Computed values

At the transition-state theory on r2SCAN+rVV10 level, the reaction F* + HfCl4 → Cl* + HfFCl3 at a full inhibitor layer of aniline (bound by aniline → aniline*; 3.3 per nm²), less one molecule per cell, on HfO2 (amorphous, 6.7 surface F per nm²) (surface cell area 1.19 nm², p = 10 Pa) (remark: not checked against measurements; one patch of a glass that a learned potential made; the slab has a lower form; with estimated vibrations) shows a log10 of the rate constant of desorption of the gaseous product in s⁻¹ (250 °C) of -1.9 and a log10 of the reaction probability per collision (250 °C) of 0.0.
According to r2SCAN+rVV10, the reaction O-H* + Ru(cymene)(chd) → O-Ru(cymene)(chd·H)* (Ru(cymene)(chd) = (1,3-cyclohexadiene)(p-cymene)ruthenium) on TiN(111) with a full monolayer of O at the next-layer N lattice sites and 1/3 ML H bonded to O (0.93 nm² surface unit cell) (remark: this method missed its lab check on barriers; a higher saddle may lie on the way; crowded by its periodic images) has an activation barrier (from the adsorbed state) of 1.30 eV and a transition-state energy (relative to the separated reactants) of -0.06 eV.